wurtzite gallium antimonide, fixed AlSb cell
functional: PET-OMat-S (machine-learned potential)
elastic stiffness coefficient c44: 23.40 GPa
ν (Hill average): 0.233
aggregate compressional wave velocity VP: 3.845 km/s
aggregate shear-wave velocity VS: 2.268 km/s
θD from elastic constants: 240.2 K
expt.: unstrained GaSb (F-43m): longitudinal speed of sound = 4.26 km/s (298 K), transverse speed of sound = 2.52 km/s, Debye temperature = 265 K (bulk value); unstrained GaSb (zincblende, F-43m): Poisson's ratio = 0.31